Relaxed structures from a DFT study of a free-standing (010) film of 10 cation layers cut from β (C2/m) Ga2O3; indexed on a 12.2 × 3.0 × 5.8 Å cell, with 2 × (3 O replaced by 2 N) on each face per 69 Å² cell

They can include metastable forms, forms that only their symmetry keeps from distorting, and reference structures, such as a clean host or a free molecule. Many lattices were held, and may come from another functional. Learned potentials proposed many of the starting structures, and made any amorphous part.

A film (40 Ga, 8 N and 48 O atoms), relaxed in r2SCAN+rVV10:
96
Lattice="5.8131 0 0 2.8975 11.8942 0 0 0 29.8" pbc="T T F"
O 4.857 8.871 7.022
Ga 6.152 8.001 7.915
N 1.697 2.163 8.143
O 3.116 5.581 8.178
O 6.214 6.15 8.202
Ga 2.942 3.611 8.424
Ga 3.692 9.048 8.399
Ga 2.353 0.542 8.715
N 7.702 8.629 8.756
O 4.154 10.907 9.136
Ga 4.68 5.771 9.268
N 3.999 0.055 9.403
Ga 6.204 2.825 9.454
N 4.54 3.788 9.508
Ga 1.783 6.015 9.489
O 4.772 7.872 9.528
Ga 7.289 10.174 9.758
O 1.709 4.137 9.89
O 3.099 6.05 10.912
O 6.029 6.073 10.944
Ga 4.356 0.941 11.022
O 6.04 1.742 10.999
Ga 4.337 10.768 11.013
Ga 3.239 3.906 11.132
O 5.942 9.776 11.149
O 2.733 9.91 11.188
O 2.918 2.052 11.283
Ga 5.612 7.905 11.258
Ga 1.462 1.852 12.513
Ga 5.993 4.972 12.508
Ga 2.922 6.999 12.51
O 4.475 11.792 12.539
O 1.702 3.921 12.606
O 4.384 4.1 12.606
O 7.151 7.986 12.606
O 7.282 11.884 12.631
O 4.489 7.936 12.727
Ga 7.405 9.984 12.72
O 6.064 1.918 14.03
Ga 4.433 1.074 14.119
O 2.859 2.07 14.112
Ga 3.076 4.077 14.065
O 5.951 5.925 14.11
O 2.921 6.008 14.076
Ga 4.428 10.82 14.121
Ga 5.796 7.831 14.217
O 6.01 9.818 14.156
O 2.834 9.912 14.182
Ga 1.441 1.878 15.54
O 1.647 3.88 15.591
O 4.283 3.982 15.558
Ga 5.88 4.88 15.641
Ga 2.979 7.024 15.62
O 7.217 8.016 15.649
O 4.494 11.86 15.647
O 4.389 0.058 15.672
O 4.609 7.866 15.73
Ga 7.439 10.026 15.683
O 5.958 2 17.028
Ga 3.034 4.032 17.015
O 2.789 2.029 17.123
O 2.929 5.948 17.121
O 2.937 10.025 17.142
Ga 4.386 1.069 17.232
O 5.938 5.845 17.225
Ga 5.826 7.791 17.245
O 6.063 9.856 17.153
Ga 4.541 10.92 17.256
Ga 1.267 1.973 18.506
O 4.209 3.923 18.489
O 7.262 8.001 18.514
O 1.635 3.848 18.612
Ga 7.602 9.879 18.618
Ga 2.91 6.936 18.682
O 1.688 0.132 18.803
O 4.573 0.113 18.822
Ga 5.803 4.813 18.768
O 4.584 7.695 18.785
O 6.104 10.119 19.869
Ga 3.054 4.208 19.966
O 6.26 1.917 20.233
O 2.446 5.979 20.245
N 3.12 9.753 20.232
Ga 3.297 0.118 20.279
Ga 4.793 8.824 20.305
Ga 3.275 11.746 20.484
N 5.465 4.982 20.623
N 3.388 2.685 21.021
Ga 6.509 6.435 21.066
Ga 7.352 9.587 21.329
Ga 5.217 3.178 21.378
O 1.911 0.202 21.554
N 6.118 8.144 21.606
O 7.526 11.541 21.576
Ga 1.832 2.058 21.856
O 6.342 2.864 22.778

A film (40 Ga, 8 N and 48 O atoms), relaxed in r2SCAN+rVV10:
96
Lattice="5.8131 0 0 2.8975 11.8942 0 0 0 29.8" pbc="T T F"
O 3.988 3.032 7.003
Ga 2.695 3.903 7.901
N 7.164 9.732 8.148
O 2.632 5.754 8.201
O 5.739 6.329 8.188
Ga 5.159 2.847 8.373
Ga 5.91 8.3 8.449
N 1.152 3.244 8.729
Ga 6.498 11.35 8.709
O 4.688 0.989 9.121
Ga 4.169 6.142 9.263
N 4.851 11.817 9.406
O 4.086 4.031 9.502
Ga 7.074 5.904 9.498
N 4.314 8.114 9.533
Ga 2.652 9.08 9.469
Ga 1.558 1.702 9.731
O 7.147 7.772 9.909
O 2.833 5.83 10.93
O 5.763 5.863 10.928
Ga 4.509 1.115 11.001
O 2.815 10.142 11.027
Ga 4.5 10.94 11.034
O 2.906 2.115 11.128
O 6.118 1.964 11.162
Ga 3.245 3.988 11.217
Ga 5.625 7.984 11.176
O 5.94 9.838 11.302
O 4.367 0.094 12.532
Ga 5.936 4.917 12.528
Ga 2.872 6.944 12.491
Ga 7.385 10.033 12.546
O 1.702 3.91 12.58
O 7.154 7.975 12.632
O 4.461 11.891 12.64
Ga 1.44 1.898 12.687
O 4.375 3.958 12.675
O 4.483 7.802 12.659
Ga 4.408 1.067 14.109
O 6.002 1.977 14.136
O 2.826 2.074 14.125
Ga 3.063 4.068 14.128
O 5.937 5.886 14.109
O 2.906 5.971 14.075
O 5.978 9.82 14.149
O 2.768 9.976 14.079
Ga 4.403 10.811 14.135
Ga 5.794 7.822 14.154
Ga 1.395 1.865 15.618
O 1.628 3.869 15.614
O 4.265 3.968 15.604
Ga 2.964 7.019 15.604
O 7.203 8.008 15.626
Ga 7.389 10.013 15.611
O 4.345 0.057 15.654
Ga 5.859 4.875 15.657
O 4.599 7.848 15.686
O 4.451 11.857 15.67
Ga 3.002 4.036 17.048
O 2.753 2.024 17.147
O 5.911 1.998 17.075
O 2.903 5.95 17.113
O 6.026 9.847 17.137
O 2.89 10.017 17.102
Ga 4.345 1.049 17.227
O 5.916 5.842 17.233
Ga 5.802 7.789 17.216
Ga 4.499 10.898 17.264
Ga 1.229 1.969 18.542
O 4.174 3.938 18.517
O 7.227 7.996 18.501
O 1.603 3.846 18.628
Ga 7.559 9.874 18.584
Ga 2.878 6.94 18.673
O 1.647 0.119 18.813
O 4.531 0.094 18.814
Ga 5.772 4.822 18.784
O 4.556 7.691 18.764
O 6.071 10.1 19.857
Ga 3.018 4.217 19.991
O 2.424 5.993 20.248
N 3.089 9.739 20.215
Ga 3.261 0.087 20.275
O 6.221 1.905 20.255
Ga 4.761 8.806 20.292
Ga 3.247 11.726 20.49
N 5.452 4.976 20.643
N 3.35 2.703 21.05
Ga 6.488 6.431 21.08
Ga 7.323 9.568 21.311
Ga 5.182 3.175 21.399
O 1.885 0.191 21.556
N 6.084 8.139 21.605
O 7.494 11.522 21.569
Ga 1.799 2.046 21.87
O 6.306 2.843 22.797

A film (40 Ga, 8 N and 48 O atoms), relaxed in r2SCAN+rVV10:
96
Lattice="5.8131 0 0 2.8975 11.8942 0 0 0 29.9" pbc="T T F"
O 3.042 4.218 7.004
Ga 1.555 3.523 7.739
Ga 4.145 3.091 7.93
O 2.782 1.796 7.96
N 5.88 2.481 7.954
N 6.148 10.046 8.205
Ga 2.964 0.052 8.503
Ga 5.302 8.472 8.507
O 6.975 5.233 8.784
N 4.219 7.068 8.956
Ga 6.008 1.281 9.387
Ga 2.422 6.543 9.404
Ga 5.261 5.541 9.498
N 4.468 0.121 9.68
O 4.076 4.108 9.659
O 6.929 7.926 9.722
O 4.364 11.841 9.651
Ga 7.262 10.061 9.811
O 5.793 1.99 11.197
O 2.736 5.916 11.184
O 2.748 9.814 11.214
Ga 4.301 10.811 11.174
Ga 4.158 1.058 11.288
O 2.71 2.178 11.295
Ga 3.127 4.026 11.307
O 5.723 5.964 11.271
O 5.885 9.792 11.264
Ga 5.894 7.822 11.43
Ga 1.28 1.921 12.596
Ga 2.97 6.979 12.68
O 4.361 11.856 12.694
O 4.264 0.01 12.808
O 1.591 3.916 12.758
O 4.255 4.015 12.807
Ga 5.852 4.904 12.764
O 4.541 7.926 12.792
O 7.208 8.013 12.809
Ga 7.396 10.01 12.815
O 5.964 1.948 14.196
Ga 4.345 1.095 14.31
O 2.766 2.072 14.269
Ga 2.981 4.06 14.255
O 5.889 5.929 14.311
O 2.894 6.002 14.251
O 5.965 9.84 14.279
O 2.794 9.963 14.297
Ga 4.398 10.866 14.263
Ga 5.736 7.852 14.366
Ga 1.355 1.889 15.686
O 4.216 3.968 15.749
O 4.312 0.063 15.841
O 1.575 3.881 15.769
Ga 5.804 4.883 15.831
Ga 2.912 7.027 15.794
O 7.159 8.037 15.784
Ga 7.383 10.033 15.806
O 4.429 11.882 15.807
O 4.54 7.888 15.872
O 5.874 1.994 17.188
Ga 2.977 4.044 17.206
O 2.724 2.048 17.316
O 2.855 5.947 17.283
O 5.994 9.877 17.291
O 2.86 10.051 17.286
Ga 4.306 1.059 17.404
O 5.861 5.864 17.398
Ga 5.746 7.821 17.397
Ga 4.469 10.922 17.402
O 7.203 8.013 18.622
Ga 1.186 1.965 18.655
O 4.119 3.979 18.738
O 1.513 3.838 18.77
Ga 7.522 9.867 18.761
Ga 5.724 4.833 18.921
Ga 2.824 6.9 18.89
O 4.506 7.706 18.907
O 1.603 0.13 18.968
O 4.486 0.104 18.998
O 5.992 10.086 20.013
Ga 2.859 4.238 20.165
Ga 3.164 0.066 20.418
O 6.159 1.931 20.385
N 3.009 9.744 20.395
N 2.466 6.016 20.51
Ga 4.671 8.781 20.456
Ga 3.147 11.724 20.643
O 5.543 4.966 20.795
N 3.275 2.694 21.166
Ga 6.637 6.5 21.208
Ga 5.079 3.102 21.522
Ga 7.226 9.564 21.479
O 1.786 0.204 21.708
O 7.395 11.533 21.729
N 5.978 8.122 21.769
Ga 1.729 2.054 22.001
O 6.245 2.919 22.896

A film (40 Ga, 8 N and 48 O atoms), relaxed in r2SCAN+rVV10:
96
Lattice="5.8131 0 0 2.8975 11.8942 0 0 0 29.7" pbc="T T F"
O 5.585 9.03 7.017
Ga 6.959 8.149 7.715
N 2.34 2.101 7.972
O 2.487 9.411 7.973
O 5.229 2.102 8.224
Ga 3.818 3.196 8.28
Ga 4.365 9.24 8.314
Ga 2.589 0.408 8.496
N 7.351 6.59 8.464
N 4.317 4.849 8.931
N 4.293 11.018 9.125
Ga 0.896 2.475 9.159
Ga 6.09 5.444 9.296
Ga 3.215 6.345 9.286
Ga 8.21 10.63 9.392
O 4.464 7.813 9.519
O 6.932 11.871 9.587
O 1.487 4.103 9.78
O 6.135 1.764 10.885
Ga 4.424 1.152 11.024
Ga 4.563 10.744 11.03
O 2.925 2.184 11.08
O 2.908 6.007 11.114
O 5.882 6.062 11.088
O 6.031 9.645 11.067
O 2.857 9.927 11.071
Ga 2.861 4.12 11.172
Ga 5.514 7.857 11.228
O 4.377 0.017 12.49
Ga 1.46 1.867 12.471
Ga 5.81 4.926 12.541
Ga 7.385 9.96 12.526
O 4.533 11.826 12.506
O 1.556 3.889 12.617
O 4.223 4.019 12.572
Ga 2.844 7.02 12.624
O 4.418 7.964 12.734
O 7.102 7.999 12.666
Ga 4.396 1.04 14.029
O 6.018 1.905 13.971
O 2.819 2.056 14.044
Ga 3.027 4.054 14.126
O 5.855 5.916 14.109
O 2.858 5.972 14.14
O 5.966 9.831 14.111
O 2.772 9.953 14.062
Ga 4.388 10.822 14.072
Ga 5.74 7.842 14.187
Ga 1.384 1.895 15.513
O 4.316 0.025 15.56
O 1.611 3.884 15.588
O 4.23 4.006 15.638
Ga 5.845 4.875 15.628
Ga 7.382 10.001 15.574
O 4.397 11.863 15.591
Ga 2.939 6.987 15.671
O 4.56 7.852 15.729
O 7.175 8.004 15.656
O 5.875 2.017 16.966
O 2.746 2.052 17.033
Ga 4.301 1.073 17.076
O 5.911 9.836 17.083
O 2.765 9.966 17.128
Ga 3.029 4.013 17.174
O 5.991 5.879 17.193
O 2.919 5.964 17.21
Ga 5.816 7.814 17.229
Ga 4.353 10.873 17.159
Ga 1.159 1.91 18.472
Ga 7.217 10.066 18.528
O 1.526 0.114 18.611
O 4.365 0.06 18.586
O 1.675 3.698 18.632
O 4.315 3.98 18.629
O 7.28 8.131 18.62
Ga 6.02 4.797 18.67
Ga 2.966 7.099 18.676
O 4.677 7.711 18.815
O 5.842 10.05 19.919
O 2.577 5.923 20.113
O 5.921 1.865 20.181
Ga 3.855 4.682 20.308
Ga 4.672 0.397 20.414
Ga 4.631 11.391 20.403
Ga 5.251 8.421 20.541
N 5.75 5.07 20.574
N 2.858 10.795 20.768
N 2.996 0.642 21.236
Ga 6.944 6.354 21.204
Ga 5.823 3.292 21.386
Ga 2.359 9.142 21.42
O 3.771 8.049 21.477
O 3.944 3.464 21.727
N 6.695 8.048 21.728
Ga 2.603 2.201 21.985
O 1.23 3.083 22.683

A film (40 Ga, 8 N and 48 O atoms), relaxed in r2SCAN+rVV10:
96
Lattice="5.8131 0 0 2.8975 11.8942 0 0 0 29.7" pbc="T T F"
O 5.642 9.068 6.988
Ga 7.064 8.249 7.65
O 2.611 9.448 7.912
O 2.08 1.982 8.039
O 4.904 2.609 8.331
Ga 4.461 9.317 8.317
Ga 3.377 3.501 8.548
N 1.672 6.73 8.469
Ga 2.643 0.382 8.619
O 4.461 5.195 8.738
Ga 0.663 2.555 9.228
Ga 6.297 5.509 9.247
N 4.301 11.027 9.179
Ga 3.316 6.55 9.359
Ga 8.21 10.636 9.388
N 4.196 0.12 9.452
N 1.79 4.092 9.522
O 4.591 7.914 9.565
Ga 4.364 1.092 11.018
O 6.032 1.916 10.958
O 2.996 6.019 11.122
O 5.927 6.01 11.053
O 6.052 9.662 11.148
O 2.871 9.867 11.086
Ga 4.557 10.71 11.06
O 2.877 2.171 11.174
Ga 2.733 4.122 11.269
Ga 5.613 7.851 11.267
O 4.386 0.015 12.54
Ga 1.423 1.855 12.5
Ga 7.415 9.97 12.539
O 4.494 11.822 12.527
O 4.151 4.055 12.608
Ga 5.738 4.948 12.571
O 1.478 3.914 12.665
Ga 2.881 7.02 12.654
O 4.472 7.92 12.749
O 7.125 7.971 12.682
O 6.002 1.92 14.012
Ga 4.38 1.056 14.055
O 2.799 2.071 14.085
O 5.839 5.918 14.143
O 5.971 9.822 14.143
O 2.786 9.923 14.09
Ga 4.392 10.817 14.095
Ga 3.003 4.06 14.189
O 2.848 5.979 14.176
Ga 5.751 7.844 14.227
Ga 1.375 1.893 15.546
O 4.314 0.028 15.585
O 1.603 3.89 15.632
Ga 7.384 10.004 15.594
O 4.394 11.861 15.614
O 4.224 4.009 15.68
Ga 5.838 4.879 15.664
Ga 2.938 6.992 15.709
O 7.173 8.002 15.689
O 4.56 7.852 15.764
O 5.873 2.015 17
Ga 4.299 1.07 17.106
O 2.745 2.052 17.068
O 5.908 9.836 17.112
Ga 3.029 4.013 17.22
O 5.988 5.882 17.229
O 2.918 5.965 17.246
O 2.762 9.967 17.151
Ga 4.35 10.873 17.183
Ga 5.813 7.817 17.265
Ga 1.161 1.908 18.503
O 1.528 0.111 18.639
O 4.371 0.058 18.617
Ga 7.215 10.066 18.551
O 1.674 3.698 18.668
O 4.316 3.982 18.67
Ga 6.022 4.8 18.705
Ga 2.968 7.1 18.712
O 7.282 8.132 18.65
O 4.677 7.715 18.852
O 5.85 10.051 19.952
O 5.928 1.864 20.212
O 2.583 5.925 20.15
Ga 4.68 0.395 20.446
Ga 3.862 4.686 20.35
Ga 4.639 11.392 20.433
N 5.757 5.073 20.61
Ga 5.257 8.425 20.578
N 2.869 10.799 20.808
Ga 6.949 6.357 21.24
N 3.003 0.645 21.262
Ga 5.833 3.291 21.416
O 3.781 8.052 21.521
Ga 2.369 9.144 21.454
O 3.956 3.464 21.765
N 6.704 8.051 21.76
Ga 2.614 2.201 22.018
O 1.241 3.086 22.712

A film (40 Ga, 8 N and 48 O atoms), relaxed in r2SCAN+rVV10:
96
Lattice="5.8131 0 0 2.8975 11.8942 0 0 0 29.8" pbc="T T F"
O 5.592 9.012 7.022
Ga 6.965 8.131 7.723
N 2.349 2.09 7.975
O 2.493 9.394 7.977
O 5.244 2.097 8.209
Ga 3.827 3.182 8.285
Ga 4.372 9.223 8.318
Ga 2.594 0.395 8.492
N 7.355 6.574 8.476
N 4.319 4.83 8.958
N 4.3 11.005 9.122
Ga 0.904 2.468 9.158
Ga 6.094 5.431 9.316
Ga 3.219 6.332 9.296
Ga 8.216 10.619 9.389
O 4.471 7.798 9.525
O 6.94 11.862 9.584
O 1.496 4.092 9.788
O 6.142 1.754 10.881
Ga 4.431 1.141 11.023
Ga 4.568 10.735 11.027
O 2.936 2.178 11.085
O 2.91 6.001 11.123
O 5.886 6.05 11.106
O 6.035 9.635 11.067
O 2.863 9.918 11.069
Ga 2.876 4.113 11.178
Ga 5.519 7.846 11.236
O 4.382 0.007 12.489
Ga 1.467 1.865 12.468
Ga 7.389 9.951 12.523
O 4.539 11.821 12.5
O 1.565 3.883 12.622
O 4.229 4.017 12.586
Ga 5.82 4.92 12.566
Ga 2.847 7.015 12.63
O 4.422 7.958 12.741
O 7.105 7.993 12.673
Ga 4.4 1.036 14.025
O 6.022 1.897 13.965
O 2.825 2.052 14.046
Ga 3.033 4.053 14.14
O 5.86 5.91 14.134
O 2.862 5.971 14.148
O 5.966 9.825 14.111
O 2.776 9.946 14.06
Ga 4.389 10.819 14.063
Ga 5.741 7.834 14.196
Ga 1.39 1.898 15.507
O 4.31 0.017 15.554
O 1.613 3.88 15.591
Ga 7.377 9.996 15.563
O 4.397 11.862 15.579
O 4.234 4.004 15.653
Ga 5.85 4.875 15.665
Ga 2.939 6.989 15.676
O 4.561 7.853 15.738
O 7.173 8.005 15.663
O 2.744 2.042 17.036
O 5.875 1.993 16.953
Ga 4.296 1.069 17.067
O 5.89 9.832 17.084
O 2.744 9.987 17.128
Ga 4.339 10.874 17.137
Ga 3.043 4.021 17.198
O 5.993 5.873 17.236
O 2.924 5.973 17.21
Ga 5.813 7.797 17.243
Ga 1.153 1.924 18.458
Ga 7.18 10.053 18.508
O 1.52 0.108 18.605
O 4.325 0.052 18.59
O 1.681 3.702 18.606
O 4.318 3.997 18.645
O 7.289 8.136 18.619
Ga 6.019 4.784 18.734
Ga 2.978 7.085 18.688
O 4.672 7.758 18.832
O 5.869 10.065 19.972
O 5.933 1.856 20.136
O 2.658 5.952 20.138
Ga 4.712 0.421 20.371
Ga 3.842 4.597 20.391
Ga 4.591 11.342 20.355
N 5.811 4.993 20.643
Ga 5.288 8.399 20.566
N 2.847 10.845 20.872
O 2.975 0.64 21.154
Ga 6.988 6.307 21.209
Ga 2.38 9.14 21.443
Ga 5.726 3.188 21.523
O 3.839 8.136 21.573
N 6.744 8.015 21.711
N 3.89 3.436 21.838
Ga 2.599 2.22 22.05
O 1.024 2.523 22.778

A film (40 Ga, 8 N and 48 O atoms), relaxed in r2SCAN+rVV10:
96
Lattice="5.8131 0 0 2.8975 11.8942 0 0 0 29.7" pbc="T T F"
O 3.931 3.048 6.978
Ga 2.636 3.915 7.876
N 7.101 9.741 8.121
O 2.571 5.765 8.178
O 5.676 6.338 8.164
Ga 5.1 2.86 8.35
Ga 5.848 8.309 8.425
N 1.092 3.257 8.704
Ga 6.438 11.36 8.681
O 4.628 1 9.091
Ga 4.107 6.151 9.242
Ga 2.591 9.089 9.442
N 4.791 11.829 9.378
O 4.026 4.041 9.479
Ga 7.011 5.912 9.471
N 4.253 8.124 9.508
Ga 1.501 1.714 9.705
O 7.085 7.78 9.882
O 2.775 5.84 10.91
O 5.705 5.869 10.903
Ga 4.452 1.125 10.971
O 2.753 10.155 10.997
Ga 4.439 10.95 11.005
O 6.06 1.976 11.135
O 2.849 2.126 11.102
Ga 3.187 3.998 11.195
Ga 5.565 7.992 11.15
O 5.878 9.847 11.276
O 4.31 0.105 12.501
Ga 5.882 4.921 12.5
Ga 2.814 6.948 12.475
Ga 7.325 10.043 12.516
O 1.508 0.008 12.61
O 1.648 3.917 12.558
O 4.427 7.805 12.634
O 7.097 7.982 12.603
Ga 1.386 1.908 12.659
O 4.32 3.964 12.653
O 2.713 9.989 14.044
Ga 4.356 1.075 14.078
O 5.949 1.986 14.109
O 2.775 2.081 14.1
Ga 3.016 4.073 14.112
O 5.886 5.887 14.082
O 2.856 5.973 14.059
Ga 5.739 7.826 14.125
O 5.921 9.828 14.116
Ga 4.349 10.822 14.104
O 4.287 0.059 15.618
Ga 1.344 1.874 15.588
O 1.585 3.865 15.6
O 4.224 3.96 15.59
Ga 5.817 4.872 15.622
Ga 2.91 7.019 15.596
O 7.151 8.013 15.585
Ga 7.334 10.014 15.575
O 4.402 11.868 15.641
O 4.546 7.851 15.655
O 5.853 1.983 17.048
Ga 2.975 4.038 17.041
O 2.712 2.029 17.142
O 2.853 5.938 17.09
O 5.975 9.859 17.097
O 2.831 10.036 17.066
Ga 4.291 1.025 17.201
O 5.863 5.842 17.199
Ga 5.746 7.798 17.184
Ga 4.444 10.893 17.225
O 7.193 7.993 18.425
Ga 1.173 1.948 18.505
Ga 7.505 9.849 18.55
O 1.511 3.821 18.598
O 4.113 3.97 18.565
Ga 5.722 4.821 18.729
Ga 2.819 6.89 18.695
O 4.505 7.685 18.703
O 1.585 0.106 18.791
O 4.469 0.078 18.797
O 5.986 10.06 19.819
Ga 2.859 4.232 19.995
Ga 3.163 0.033 20.229
O 6.148 1.905 20.221
N 3.005 9.716 20.192
N 2.468 6.012 20.322
Ga 4.667 8.751 20.258
Ga 3.152 11.689 20.459
O 5.547 4.946 20.609
N 3.269 2.69 20.996
Ga 6.634 6.48 21.019
Ga 7.224 9.531 21.275
Ga 5.075 3.086 21.35
O 1.79 0.181 21.522
O 7.396 11.502 21.537
N 5.97 8.099 21.579
Ga 1.726 2.031 21.825
O 6.244 2.898 22.722
